DFT-r2SCAN gives Rh substituting for Si in NiSi2 [Fm-3m] (1 in 32) (remark: doubtful) a substitutional energy of -1.43 eV.
DFT-HSE06 predicts that fluorine substituting for oxygen (next to 3 Lu) in hexagonal La2 Lu1 O6 Sc1 [P-6m2] (1 in 24) has a unit-cell edge length a of 3.806 Å, a cell parameter along the c axis of 12.50 Å, a mean dopant-site bond length (CN = 3) of 2.401 Å and a relative change in volume per atom of 0.690 %.
HSE12s predicts that monoclinic Br5 Hf1 I1 Ti1 [Cm] has a net magnetic moment μ of 0.25 μB/atom.
SOGGA gives germanium substituting for gallium (10-fold site) in tetragonal Ba1 Ga6 Zn2 [P4/mmm] (1 in 24) a density of states within about 0.4 eV of the Fermi energy of 0.342 states/eV per atom.
DFT-HSE06 gives tin substituting for aluminum (next to 7 Ag and 5 Al) in orthorhombic Ag5 Al7 [Cmmm] (7.14% Sn) a density of states within about 0.4 eV of the Fermi energy of 0.283 states/eV per atom.
BEEF-vdW predicts that a (110)-oriented film of Ca3 Sr4 (about 10 Å thick ({110} on the underlying cubic axes)) has a density of states within about 0.2 eV of the Fermi energy of 1.377 states/eV per atom.
r²SCAN+rVV10 gives silicon substituting for phosphorus in trigonal Ba1 Nb1 O8 P2 [P-3m1] (25% Si) a density of states within about 0.4 eV of the Fermi energy of 0.293 states/eV per atom.
rVV10 predicts that trigonal Pt2 S3 Se5 Sn2 [P3m1] has a unit-cell edge length a of 3.806 Å and a cell parameter along the c axis of 22.08 Å.